| formula | symmetry | functional | remark | result |
|---|---|---|---|---|
| GaBAl3O8 | Cm, #8 | DFT (PBEsol) | doubtful: the average over energy may be far from the value at the Fermi level itself, and can even change the other way | density of states within about 0.4 eV of the Fermi level 0.413 states/eV per atom |
| RuSn4 | P3_121, #152 | BEEF-vdW | - | volume 24.2 Å³ per atom |
| Ba2Ru4As3P | Amm2, #38 | rev-vdW-DF2 | - | calculated band gap 0.00 eV |
| ZnHgSSe | P2/m, #10 | DFT (r2SCAN) | - | density of states within about 0.2 eV of the Fermi level 0.260 states/eV per atom |